Computed values

Formula  System  Functional  Remark  DOS at the Fermi level in cation layer 7 [per eV per cation]  DOS at the Fermi level in cation layer 8 [per eV per cation]  DOS at the Fermi level in cation layer 9 [per eV per cation]  DOS at the Fermi level in cation layer 10 [per eV per cation]  DOS at the Fermi level in cation layer 11 [per eV per cation]  DOS at the Fermi level in cation layer 12 [per eV per cation]
tetragonal PbZr0.5Ti0.5O3(001) thin film (space group P4mm) with silver (001) top and bottom electrodes shorted together  16 cation planes thick, ending in (Zr,Ti)O2 below and PbO above, ordered alloy, fcc Ag strained to fit the film, single domain, polarized toward the top interface, planes counted from the interface that the polarization points away from  r²SCAN+rVV10  not checked against measurements  1.7e-06  5.5e-08  1.4e-06  7.5e-07  2.2e-05  4.6e-05